DFT results

Formula & Functional & Remark & Bulk cleavage energy on the grain boundary planes [J/m²] \\
\hline
symmetrical tilt grain boundary (11-27)[1-100] in hcp titanium & DFT-r2SCAN & not checked against measurements & 4.15 \\
the Σ41 (910)[001] symmetric tilt grain boundary in bcc Nb & DFT-r2SCAN & not checked against measurements & 4.94 \\